Crystal & Case & Functional & Remark & (+1/0) charge transition level above the a-Al2O3 VBM [eV] & (0/-1) charge transition level above the a-Al2O3 VBM [eV] \\
\hline
interstitial H near the interface of amorphous Al2O3 on amorphous SiO2 & 5.1 Å into the amorphous SiO2 from interface 1, bonded to 1 O at charge +1, bonded to 1 Si at charge -1 & HISS & one site in one model; a metastable level in HSE06; its depth differs with its charge; the same calculation in HSE06 missed its lab check & 5.72 & 3.19 \\